AuSbO4 (Cmmm); r²SCAN+rVV10; formation enthalpy: -0.88 eV per atom
tetragonal strontium selenate (SrSeO4) (I41/amd, tetragonal); r²SCAN + SOC; hole-band spin splitting: 0.00 meV; linear-in-k valence-band spin-splitting parameter: 0.00 eV Å; conduction-band spin splitting: 0.00 meV; k-linear conduction-band spin-splitting coefficient: 0.00 eV Å